First-principles data

Formula	Space group	Case	Theory	Remark	Nearest-neighbour Ar–Al distance, charge state +3 [angstrom]	Nearest-neighbour Ar–O distance, charge state 0 [angstrom]	Nearest-neighbour Ar–Al distance, charge state -2 [angstrom]
alpha-alumina	R-3c, No. 167	interstitial argon atom (Ar_{i})	DFT-HSE06	this charge state isn't settled	2.14	2.16	2.03